Relaxed structures from a DFT study of Al on Hf's site next to Si on Hf's site in HfO2 (Pca21)

They can include metastable forms and reference structures, such as a clean host or a free molecule. Learned potentials proposed many of the starting structures, and made any amorphous part.

A periodic cell (AlHf46O96Si, charge -1), relaxed in HSE06:
144
Lattice="-5.245 -10.0681 5.0615 -5.245 5.0341 -10.1229 5.245 -5.0341 -10.1229" pbc="T T T"
Hf -0.161 -1.199 -17.687
O -1.528 -4.892 -16.468
O -1.434 0.167 -16.419
O -0.727 -2.186 -15.914
Hf -2.491 -6.205 -15.182
Hf -2.468 -1.183 -15.161
Hf 0.154 -3.881 -15.148
O -3.862 -5.233 -13.911
O -1.286 -4.828 -13.937
O -3.793 -0.123 -13.917
O -1.19 0.195 -13.876
O -4.532 -7.889 -13.359
O -1.887 -7.232 -13.414
O -4.517 -2.83 -13.41
O 0.736 -2.79 -13.386
O -1.919 -2.161 -13.364
Hf -0.145 -6.168 -12.7
Hf -2.807 -3.86 -12.656
Hf 2.452 -3.925 -12.709
Hf -2.784 -8.882 -12.63
Hf -5.433 -6.217 -12.634
Hf -0.155 -1.174 -12.626
Hf -2.773 1.191 -12.625
O -4.045 -10.259 -11.363
O -1.417 -9.929 -11.372
O -4.051 -5.201 -11.39
O 1.219 -5.246 -11.358
O -1.398 -4.845 -11.42
O -4.038 -0.178 -11.403
O 3.806 -4.877 -11.344
O -1.422 0.2 -11.301
O -3.334 -7.893 -10.855
O -0.709 -7.229 -10.895
O 1.92 -2.867 -10.873
O -5.946 -2.17 -10.874
O -3.352 2.201 -10.869
O -5.946 -7.211 -10.826
O -3.326 -2.859 -10.846
O -0.698 -2.179 -10.849
Hf -2.465 -11.256 -10.089
Hf -5.074 -8.892 -10.095
Hf 0.177 -8.878 -10.129
Hf -2.422 -6.22 -10.137
Hf 2.781 -6.214 -10.096
Hf 0.192 -3.863 -10.135
Hf -5.091 -3.84 -10.112
Hf -2.449 -1.207 -10.095
Hf -5.064 1.178 -10.141
O -1.19 -9.893 -8.857
O -3.823 -5.247 -8.864
O -1.189 -4.862 -8.907
O -3.814 -0.197 -8.884
O -6.451 0.194 -8.901
O -3.811 -10.228 -8.838
O 1.426 -5.225 -8.81
O 4.051 -4.874 -8.824
O -6.424 -4.843 -8.825
O -1.188 0.19 -8.684
O 0.718 -7.871 -8.355
O -1.894 -7.251 -8.383
O 0.742 -2.852 -8.356
O -7.16 -2.182 -8.353
O -1.87 -2.241 -8.367
O -4.489 2.193 -8.365
O -1.897 -12.25 -8.323
O -4.537 -7.882 -8.307
O -7.138 -7.198 -8.291
O 3.365 -7.242 -8.34
O -4.528 -2.849 -8.332
Hf -0.193 -11.233 -7.57
Hf -2.788 -8.868 -7.575
Hf 2.43 -8.891 -7.598
Hf -5.406 -6.2 -7.553
Hf -2.787 -3.904 -7.643
Hf -5.435 -1.162 -7.611
Hf -0.18 -6.181 -7.544
Hf 2.414 -3.866 -7.515
Hf -7.998 -3.84 -7.548
Hf -0.161 -1.259 -7.546
Hf -2.842 1.097 -7.495
O -1.619 -5.072 -6.494
O -4.273 0.011 -6.462
O -4.051 -10.246 -6.289
O 1.159 -10.236 -6.321
O -1.452 -9.907 -6.31
O -9.31 -5.212 -6.304
O -4.126 -5.107 -6.309
O -6.699 -4.865 -6.283
O 1.098 -5.13 -6.246
O -1.691 -0.454 -6.119
O -0.713 -12.247 -5.759
O -3.372 -7.865 -5.804
O 1.884 -7.86 -5.815
O -0.735 -7.272 -5.804
O -5.959 -7.219 -5.76
O -8.589 -2.858 -5.774
O -3.211 -2.758 -5.797
O -0.595 -2.6 -5.796
O -5.951 -2.183 -5.813
O -3.317 2.169 -5.762
O 1.931 -2.873 -5.712
Si -1.966 -1.864 -5.234
Hf -2.448 -6.204 -5.06
Hf 0.149 -13.933 -5.031
Hf -2.478 -11.275 -5.037
Hf -5.087 -8.9 -5.012
Hf 0.143 -8.902 -5.047
Hf -7.702 -6.235 -5.01
Hf -5.096 -3.815 -5.012
Al 0.444 -3.861 -4.86
O -1.083 -4.806 -3.945
O -3.838 -10.266 -3.751
O -1.227 -9.878 -3.771
O -9.057 -5.201 -3.772
O -3.774 -5.18 -3.793
O -6.42 -4.859 -3.776
O -3.946 -0.135 -3.761
O -1.105 0.297 -3.664
O -1.895 -2.125 -3.591
O -4.497 -7.864 -3.271
O 0.734 -2.831 -3.286
O -1.922 -12.262 -3.222
O -7.16 -7.242 -3.237
O -1.894 -7.2 -3.247
O -4.509 -2.855 -3.245
Hf -0.159 -6.161 -2.591
Hf -2.755 -3.821 -2.583
Hf -2.8 -8.878 -2.503
Hf -5.425 -6.234 -2.512
Hf -0.136 -1.143 -2.529
O -4.031 -5.218 -1.282
O -1.414 -4.856 -1.341
O -4.15 -10.238 -1.212
O -1.456 -9.902 -1.239
O -5.995 -7.339 -0.784
O -3.314 -2.855 -0.783
O -0.765 -2.233 -0.841
O -3.325 -7.885 -0.715
Hf -2.451 -11.27 0.047
Hf -2.444 -6.195 -0.027
Hf -5.049 -8.867 0.135
O -3.774 -10.231 1.308
O -3.824 -5.216 1.255
O -4.48 -7.84 1.827

A periodic cell (AlHf46O96Si, charge -3), relaxed in HSE06:
144
Lattice="-5.245 -10.0681 5.0615 -5.245 5.0341 -10.1229 5.245 -5.0341 -10.1229" pbc="T T T"
Hf -0.157 -1.159 -17.757
O -1.411 0.167 -16.509
O -1.411 -4.846 -16.428
O -0.703 -2.17 -15.902
Hf -2.466 -6.224 -15.161
Hf 0.158 -3.854 -15.169
Hf -2.454 -1.178 -15.197
Al -4.792 -8.969 -14.933
O -1.219 0.203 -13.957
O -3.817 -5.206 -13.896
O -1.211 -4.85 -13.897
O -3.83 -0.18 -13.927
O -4.529 -7.906 -13.361
O -1.921 -2.169 -13.392
O -1.922 -7.194 -13.337
O 0.683 -2.88 -13.346
O -4.504 -2.823 -13.316
Hf -5.416 -6.181 -12.686
Hf 2.428 -3.947 -12.669
Hf -0.163 -1.143 -12.67
Hf -2.808 1.173 -12.662
Hf -2.777 -8.879 -12.636
Hf -0.19 -6.222 -12.62
Hf -2.792 -3.847 -12.634
O 3.595 -5.155 -11.562
O -4.034 -10.258 -11.401
O -1.418 -9.883 -11.384
O -4.069 -5.228 -11.382
O 1.086 -5.201 -11.361
O -1.465 -4.861 -11.353
O -4.06 -0.19 -11.39
O -1.477 0.152 -11.414
O -6.009 -7.242 -10.935
O -3.34 2.177 -10.863
O -3.336 -7.892 -10.847
O -0.728 -7.239 -10.82
O -3.315 -2.873 -10.817
O -5.945 -2.175 -10.813
O -0.666 -2.166 -10.85
O 2.027 -3.026 -10.725
Hf -2.452 -11.25 -10.118
Hf -5.072 -8.881 -10.146
Hf 0.165 -8.938 -10.072
Hf -2.453 -6.23 -10.085
Hf 2.778 -6.239 -10.101
Hf -5.091 -3.87 -10.114
Hf 0.152 -3.842 -10.073
Hf -2.458 -1.174 -10.126
Hf -5.084 1.144 -10.114
O 4.169 -4.883 -8.991
O -3.847 -10.267 -8.896
O -1.229 -9.99 -8.874
O -3.811 -5.193 -8.852
O -6.435 -4.87 -8.858
O -3.829 -0.206 -8.851
O -1.263 0.214 -8.884
O 1.452 -5.215 -8.828
O -1.184 -4.862 -8.832
O -6.424 0.167 -8.83
O -4.524 -7.839 -8.396
O -1.959 -12.322 -8.323
O 0.726 -7.853 -8.325
O -7.156 -7.22 -8.321
O -1.912 -7.199 -8.279
O 3.353 -7.236 -8.294
O -4.541 -2.857 -8.31
O 0.71 -2.875 -8.269
O -7.174 -2.179 -8.26
O -1.888 -2.178 -8.341
O -4.52 2.179 -8.335
Hf 2.45 -8.912 -7.574
Hf -5.416 -6.211 -7.582
Hf -2.785 -3.841 -7.59
Hf 2.472 -3.844 -7.615
Hf -5.413 -1.185 -7.571
Hf -0.135 -1.124 -7.622
Hf -2.791 1.174 -7.593
Hf -2.798 -8.917 -7.533
Hf -0.165 -6.221 -7.541
Hf -8.142 -3.803 -7.485
Hf -0.43 -11.286 -7.301
O -4.171 -10.08 -6.453
O -1.107 -9.426 -6.522
O -1.4 0.189 -6.356
O 1.224 -10.387 -6.273
O -4.044 -5.202 -6.327
O 1.235 -5.197 -6.33
O -6.682 -4.86 -6.333
O -1.423 -4.804 -6.316
O -4.036 -0.178 -6.328
O -9.385 -5.183 -6.23
O 1.912 -7.908 -5.787
O -3.309 -7.847 -5.779
O -5.961 -7.218 -5.797
O -3.341 -2.839 -5.809
O 1.93 -2.847 -5.815
O -5.949 -2.169 -5.766
O -0.695 -2.168 -5.8
O -3.338 2.157 -5.776
O -0.6 -12.865 -5.745
O -0.627 -7.047 -5.643
O -8.528 -2.946 -5.625
Si -1.996 -12.04 -5.2
Hf -7.704 -6.215 -5.07
Hf -5.077 -3.856 -5.057
Hf 0.17 -3.842 -5.06
Hf -2.418 -1.179 -5.078
Hf -5.047 -8.919 -5.045
Hf 0.152 -8.879 -5.037
Hf -2.44 -6.191 -5.031
O -9.032 -5.197 -3.78
O -3.823 -5.182 -3.795
O -6.441 -4.844 -3.801
O -1.202 -4.825 -3.774
O -3.844 -0.226 -3.803
O -1.204 0.181 -3.83
O -3.949 -10.206 -3.739
O -1.138 -9.777 -3.706
O -1.877 -12.294 -3.498
O -4.511 -7.828 -3.277
O -7.171 -7.196 -3.258
O -4.551 -2.856 -3.255
O 0.714 -2.844 -3.274
O -1.904 -2.221 -3.326
O -1.933 -7.188 -3.224
Hf -2.792 -8.954 -2.588
Hf -5.411 -6.205 -2.534
Hf -0.196 -6.217 -2.524
Hf -2.791 -3.843 -2.517
Hf -0.189 -1.161 -2.476
O -4.055 -5.236 -1.259
O -4.03 -10.257 -1.209
O -1.438 -9.905 -1.247
O -1.446 -4.872 -1.241
O -5.968 -7.226 -0.757
O -3.366 -2.852 -0.754
O -3.323 -7.898 -0.72
O -0.724 -2.265 -0.731
Hf -2.47 -11.222 0.032
Hf -5.053 -8.841 0.047
Hf -2.48 -6.226 0.034
O -3.76 -5.122 1.235
O -3.832 -10.226 1.336
O -4.551 -7.803 1.825

A periodic cell (AlHf46O96Si, charge -1), relaxed in DD-r2SCAN (21.2% exact exchange):
144
Lattice="-5.2256 -10.0338 5.043 -5.2256 5.0169 -10.086 5.2256 -5.0169 -10.086" pbc="T T T"
Hf -0.157 -1.193 -17.623
O -1.512 -4.866 -16.405
O -1.42 0.173 -16.359
O -0.717 -2.17 -15.846
Hf -2.48 -6.181 -15.127
Hf 0.154 -3.871 -15.096
Hf -2.46 -1.175 -15.107
O -3.852 -5.218 -13.86
O -1.283 -4.807 -13.885
O -3.786 -0.125 -13.867
O -1.191 0.2 -13.827
O -1.884 -7.199 -13.355
O -4.519 -7.867 -13.3
O -4.504 -2.826 -13.35
O 0.726 -2.793 -13.323
O -1.917 -2.145 -13.305
Hf -0.141 -6.147 -12.655
Hf 2.445 -3.913 -12.665
Hf -2.77 -8.853 -12.585
Hf -5.41 -6.193 -12.588
Hf -2.794 -3.847 -12.609
Hf -0.152 -1.168 -12.581
Hf -2.76 1.186 -12.581
O -1.384 -4.822 -11.378
O -4.012 -0.183 -11.36
O -4.02 -10.229 -11.323
O -1.401 -9.889 -11.332
O -4.026 -5.19 -11.348
O 1.223 -5.232 -11.321
O 3.801 -4.855 -11.303
O -1.408 0.206 -11.263
O -3.315 -7.873 -10.805
O -5.918 -7.18 -10.777
O -0.699 -7.197 -10.846
O -3.306 -2.856 -10.796
O 1.921 -2.863 -10.823
O -5.917 -2.157 -10.824
O -0.688 -2.163 -10.799
O -3.333 2.189 -10.822
Hf -2.453 -11.215 -10.055
Hf -5.055 -8.864 -10.06
Hf 0.178 -8.848 -10.093
Hf -2.413 -6.195 -10.101
Hf 2.773 -6.19 -10.059
Hf 0.192 -3.851 -10.1
Hf -5.07 -3.83 -10.075
Hf -2.438 -1.198 -10.06
Hf -5.042 1.172 -10.101
O -1.189 -4.838 -8.875
O -3.802 -0.199 -8.85
O -6.431 0.2 -8.866
O -3.803 -10.201 -8.807
O -1.19 -9.854 -8.826
O -3.813 -5.233 -8.83
O 1.416 -5.211 -8.78
O 4.03 -4.85 -8.791
O -6.406 -4.822 -8.794
O -1.185 0.194 -8.653
O -1.894 -12.202 -8.284
O -4.524 -7.862 -8.268
O 0.712 -7.85 -8.315
O -7.116 -7.166 -8.251
O -1.89 -7.219 -8.343
O 3.349 -7.209 -8.299
O -4.516 -2.846 -8.291
O 0.736 -2.848 -8.318
O -7.138 -2.166 -8.311
O -1.867 -2.226 -8.328
O -4.474 2.181 -8.325
Hf 2.425 -8.862 -7.57
Hf -2.773 -3.888 -7.614
Hf -5.41 -1.156 -7.582
Hf -0.188 -11.193 -7.545
Hf -2.775 -8.841 -7.549
Hf -5.383 -6.176 -7.526
Hf -0.177 -6.158 -7.518
Hf 2.408 -3.855 -7.489
Hf -7.968 -3.828 -7.523
Hf -0.157 -1.255 -7.52
Hf -2.823 1.092 -7.463
O -1.603 -5.043 -6.465
O -4.248 0.004 -6.435
O -4.027 -10.215 -6.268
O 1.165 -10.206 -6.299
O -1.436 -9.866 -6.288
O -9.266 -5.199 -6.281
O -4.099 -5.094 -6.284
O -6.664 -4.841 -6.262
O 1.103 -5.117 -6.223
O -1.677 -0.44 -6.09
O -3.352 -7.843 -5.776
O 1.884 -7.839 -5.784
O -0.725 -7.238 -5.772
O -3.197 -2.743 -5.769
O -0.593 -2.582 -5.765
O -5.925 -2.167 -5.781
O -0.703 -12.198 -5.729
O -5.929 -7.186 -5.73
O -8.552 -2.854 -5.744
O 1.926 -2.87 -5.681
O -3.3 2.157 -5.73
Si -1.96 -1.847 -5.208
Hf 0.15 -13.887 -5.014
Hf -2.468 -11.233 -5.02
Hf -5.065 -8.871 -4.995
Hf 0.145 -8.872 -5.03
Hf -7.672 -6.21 -4.994
Hf -2.439 -6.178 -5.043
Hf -5.074 -3.801 -4.997
Al 0.44 -3.846 -4.841
O -1.086 -4.78 -3.928
O -1.226 -9.839 -3.758
O -9.028 -5.187 -3.759
O -3.765 -5.166 -3.779
O -6.401 -4.835 -3.765
O -3.926 -0.143 -3.755
O -3.827 -10.235 -3.738
O -1.104 0.298 -3.651
O -1.889 -2.111 -3.57
O -4.482 -7.841 -3.252
O 0.727 -2.827 -3.266
O -1.919 -12.213 -3.2
O -7.136 -7.21 -3.218
O -1.891 -7.166 -3.225
O -4.493 -2.851 -3.224
Hf -0.155 -6.138 -2.58
Hf -2.738 -3.81 -2.574
Hf -2.786 -8.848 -2.495
Hf -5.4 -6.208 -2.508
Hf -0.134 -1.138 -2.519
O -4.006 -5.205 -1.278
O -1.398 -4.834 -1.333
O -4.125 -10.209 -1.209
O -1.44 -9.862 -1.236
O -5.968 -7.309 -0.777
O -3.294 -2.85 -0.771
O -0.755 -2.22 -0.827
O -3.307 -7.865 -0.702
Hf -2.442 -11.228 0.044
Hf -2.434 -6.173 -0.027
Hf -5.033 -8.842 0.129
O -3.815 -5.203 1.25
O -3.766 -10.202 1.302
O -4.469 -7.821 1.826

A periodic cell (AlHf46O96Si, charge -3), relaxed in DD-r2SCAN (21.2% exact exchange):
144
Lattice="-5.2256 -10.0338 5.043 -5.2256 5.0169 -10.086 5.2256 -5.0169 -10.086" pbc="T T T"
Hf -0.157 -1.158 -17.692
O -1.399 -4.827 -16.368
O -1.397 0.17 -16.447
O -0.694 -2.158 -15.832
Hf -2.458 -6.207 -15.104
Hf 0.157 -3.847 -15.113
Hf -2.445 -1.174 -15.141
Al -4.775 -8.942 -14.877
O -3.824 -0.188 -13.876
O -1.222 0.206 -13.904
O -3.808 -5.195 -13.844
O -1.212 -4.832 -13.845
O -4.517 -7.887 -13.306
O -1.92 -7.166 -13.276
O 0.675 -2.88 -13.286
O -4.493 -2.822 -13.252
O -1.92 -2.158 -13.332
Hf -2.766 -8.855 -12.591
Hf -5.395 -6.16 -12.64
Hf -0.187 -6.202 -12.573
Hf 2.422 -3.936 -12.624
Hf -2.779 -3.839 -12.585
Hf -0.16 -1.142 -12.623
Hf -2.796 1.164 -12.615
O 3.588 -5.133 -11.514
O -4.011 -10.231 -11.362
O -1.463 0.155 -11.369
O -1.405 -9.847 -11.343
O -4.046 -5.219 -11.339
O 1.09 -5.192 -11.318
O -1.451 -4.842 -11.311
O -4.038 -0.198 -11.349
O -5.982 -7.215 -10.886
O -3.318 -7.875 -10.798
O -0.721 -7.21 -10.769
O -3.298 -2.873 -10.764
O -5.92 -2.162 -10.761
O -0.661 -2.156 -10.799
O -3.324 2.161 -10.813
O 2.023 -3.016 -10.681
Hf -2.444 -11.214 -10.083
Hf -5.054 -8.857 -10.109
Hf 2.765 -6.219 -10.064
Hf -5.075 -3.86 -10.076
Hf -2.45 -1.17 -10.089
Hf -5.068 1.134 -10.077
Hf 0.161 -8.912 -10.035
Hf -2.447 -6.21 -10.048
Hf 0.151 -3.834 -10.038
O 4.143 -4.859 -8.955
O -3.841 -10.243 -8.866
O -1.264 0.215 -8.85
O -1.238 -9.95 -8.84
O -3.807 -5.184 -8.82
O 1.44 -5.202 -8.797
O -6.424 -4.846 -8.822
O -1.187 -4.842 -8.801
O -3.823 -0.213 -8.819
O -6.412 0.17 -8.798
O -4.512 -7.822 -8.356
O -1.953 -12.28 -8.293
O 0.72 -7.832 -8.288
O -7.135 -7.191 -8.281
O 3.333 -7.207 -8.252
O -4.531 -2.857 -8.267
O -1.887 -2.167 -8.298
O -4.51 2.161 -8.293
O -1.911 -7.168 -8.237
O 0.705 -2.874 -8.231
O -7.153 -2.167 -8.218
Hf -5.395 -6.191 -7.554
Hf -2.775 -3.833 -7.562
Hf 2.469 -3.836 -7.591
Hf -0.133 -1.125 -7.594
Hf -2.779 1.165 -7.564
Hf -2.785 -8.892 -7.507
Hf 2.437 -8.888 -7.545
Hf -0.163 -6.199 -7.515
Hf -8.11 -3.797 -7.461
Hf -5.394 -1.181 -7.543
Hf -0.425 -11.247 -7.275
O -1.092 -9.382 -6.502
O -4.149 -10.054 -6.429
O -4.022 -5.194 -6.304
O 1.241 -5.186 -6.309
O -6.65 -4.841 -6.309
O -1.409 -4.785 -6.295
O -4.014 -0.187 -6.304
O -1.387 0.192 -6.331
O 1.225 -10.359 -6.248
O -9.345 -5.172 -6.208
O 1.912 -7.89 -5.755
O -5.934 -7.19 -5.767
O -3.323 -2.841 -5.776
O 1.929 -2.845 -5.787
O -0.686 -2.158 -5.769
O -0.595 -12.825 -5.721
O -3.291 -7.83 -5.747
O -5.922 -2.158 -5.734
O -3.322 2.139 -5.746
O -0.616 -7.016 -5.609
O -8.492 -2.947 -5.593
Si -1.984 -12.004 -5.182
Hf -7.678 -6.195 -5.051
Hf -2.41 -1.177 -5.059
Hf -5.028 -8.896 -5.029
Hf 0.153 -8.848 -5.015
Hf -2.432 -6.171 -5.014
Hf -5.059 -3.848 -5.04
Hf 0.17 -3.834 -5.043
O -9.008 -5.187 -3.768
O -3.817 -5.175 -3.781
O -6.426 -4.825 -3.787
O -1.206 -4.805 -3.762
O -3.835 -0.233 -3.788
O -1.206 0.181 -3.815
O -3.934 -10.183 -3.731
O -1.138 -9.741 -3.695
O -1.871 -12.246 -3.486
O -4.502 -7.815 -3.254
O 0.707 -2.844 -3.252
O -1.902 -2.211 -3.304
O -7.151 -7.168 -3.236
O -1.932 -7.16 -3.202
O -4.541 -2.857 -3.233
Hf -2.782 -8.928 -2.58
Hf -5.391 -6.186 -2.525
Hf -0.196 -6.195 -2.515
Hf -2.781 -3.837 -2.508
Hf -0.188 -1.159 -2.467
O -4.033 -5.227 -1.253
O -4.009 -10.229 -1.208
O -1.426 -9.869 -1.242
O -1.435 -4.853 -1.236
O -3.305 -7.881 -0.708
O -5.942 -7.198 -0.748
O -3.35 -2.853 -0.742
O -0.718 -2.253 -0.716
Hf -2.462 -11.185 0.032
Hf -5.037 -8.817 0.045
Hf -2.475 -6.206 0.035
O -3.763 -5.119 1.238
O -3.826 -10.201 1.329
O -4.537 -7.786 1.824

A periodic cell (AlHf46O96Si, charge -1), relaxed in r2SCAN:
144
Lattice="-5.2462 -10.0603 5.0588 -5.2462 5.0301 -10.1176 5.2462 -5.0301 -10.1176" pbc="T T T"
Hf -0.158 -1.197 -17.681
O -1.523 -4.876 -16.456
O -1.431 0.175 -16.409
O -0.717 -2.176 -15.895
Hf -2.49 -6.197 -15.177
Hf -2.468 -1.18 -15.156
Hf 0.152 -3.88 -15.145
O -3.862 -5.234 -13.902
O -1.284 -4.817 -13.928
O -3.796 -0.126 -13.91
O -1.19 0.202 -13.867
O -1.893 -7.218 -13.396
O -4.523 -2.833 -13.392
O 0.727 -2.801 -13.363
O -4.539 -7.887 -13.341
O -1.925 -2.152 -13.347
Hf -0.142 -6.161 -12.698
Hf -2.806 -3.857 -12.651
Hf 2.454 -3.925 -12.707
Hf -2.781 -8.875 -12.626
Hf -5.432 -6.209 -12.629
Hf -0.153 -1.172 -12.622
Hf -2.769 1.189 -12.62
O -4.041 -10.258 -11.356
O -1.412 -9.913 -11.365
O -4.046 -5.204 -11.382
O 1.224 -5.248 -11.356
O -1.393 -4.833 -11.412
O -4.033 -0.186 -11.394
O 3.811 -4.866 -11.338
O -1.418 0.208 -11.294
O -0.699 -7.216 -10.879
O 1.931 -2.87 -10.857
O -5.939 -2.163 -10.857
O -3.342 2.194 -10.853
O -3.326 -7.893 -10.839
O -5.939 -7.2 -10.81
O -3.318 -2.863 -10.831
O -0.689 -2.17 -10.834
Hf -2.463 -11.244 -10.088
Hf -5.075 -8.887 -10.093
Hf 0.179 -8.872 -10.126
Hf -2.42 -6.212 -10.135
Hf 2.784 -6.207 -10.093
Hf 0.194 -3.861 -10.135
Hf -5.09 -3.839 -10.109
Hf -2.447 -1.203 -10.093
Hf -5.061 1.175 -10.135
O -1.19 -9.879 -8.852
O -3.823 -5.25 -8.856
O -1.189 -4.85 -8.9
O -3.812 -0.201 -8.875
O -6.452 0.202 -8.893
O -3.813 -10.229 -8.832
O 1.426 -5.228 -8.806
O 4.052 -4.862 -8.817
O -6.426 -4.833 -8.819
O -1.184 0.198 -8.677
O -1.899 -7.239 -8.37
O -1.876 -2.232 -8.355
O -4.494 2.187 -8.35
O -1.905 -12.236 -8.309
O -4.544 -7.882 -8.294
O 0.711 -7.87 -8.34
O -7.145 -7.186 -8.276
O 3.36 -7.229 -8.325
O -4.535 -2.853 -8.318
O 0.736 -2.856 -8.344
O -7.168 -2.172 -8.336
Hf -0.19 -11.223 -7.57
Hf -2.786 -8.863 -7.576
Hf 2.433 -8.885 -7.598
Hf -5.404 -6.192 -7.552
Hf -2.785 -3.898 -7.641
Hf -5.432 -1.16 -7.61
Hf -0.177 -6.172 -7.543
Hf 2.417 -3.865 -7.516
Hf -7.998 -3.838 -7.548
Hf -0.157 -1.256 -7.545
Hf -2.832 1.093 -7.485
O -1.614 -5.057 -6.485
O -4.269 0.003 -6.454
O -4.047 -10.245 -6.285
O 1.164 -10.235 -6.317
O -1.447 -9.891 -6.306
O -9.307 -5.215 -6.298
O -4.121 -5.109 -6.301
O -6.696 -4.852 -6.279
O 1.099 -5.128 -6.242
O -1.691 -0.436 -6.114
O -3.363 -7.864 -5.794
O 1.893 -7.858 -5.803
O -0.726 -7.257 -5.79
O -8.583 -2.86 -5.762
O -3.213 -2.751 -5.789
O -0.594 -2.586 -5.784
O -5.946 -2.172 -5.799
O -0.705 -12.231 -5.746
O -5.95 -7.206 -5.747
O 1.935 -2.875 -5.7
O -3.309 2.16 -5.745
Si -1.97 -1.851 -5.225
Hf -2.45 -6.196 -5.06
Hf 0.151 -13.923 -5.031
Hf -2.477 -11.264 -5.038
Hf -5.085 -8.895 -5.012
Hf 0.145 -8.896 -5.048
Hf -7.702 -6.228 -5.01
Hf -5.095 -3.81 -5.014
Al 0.442 -3.856 -4.857
O -1.084 -4.794 -3.943
O -1.226 -9.862 -3.768
O -9.059 -5.202 -3.768
O -3.775 -5.181 -3.788
O -6.421 -4.846 -3.774
O -3.937 -0.147 -3.77
O -3.837 -10.263 -3.747
O -1.107 0.298 -3.665
O -1.9 -2.118 -3.578
O -4.501 -7.861 -3.262
O 0.729 -2.833 -3.273
O -1.927 -12.246 -3.21
O -7.167 -7.23 -3.225
O -1.899 -7.187 -3.234
O -4.513 -2.856 -3.234
Hf -0.156 -6.154 -2.591
Hf -2.75 -3.819 -2.585
Hf -2.797 -8.87 -2.504
Hf -5.423 -6.225 -2.517
Hf -0.133 -1.141 -2.527
O -4.028 -5.221 -1.279
O -1.409 -4.845 -1.338
O -4.145 -10.237 -1.209
O -1.451 -9.887 -1.237
O -5.989 -7.328 -0.779
O -3.305 -2.858 -0.774
O -0.754 -2.225 -0.827
O -3.317 -7.886 -0.703
Hf -2.451 -11.258 0.043
Hf -2.444 -6.189 -0.03
Hf -5.052 -8.865 0.128
O -3.776 -10.23 1.309
O -3.825 -5.219 1.256
O -4.489 -7.841 1.834
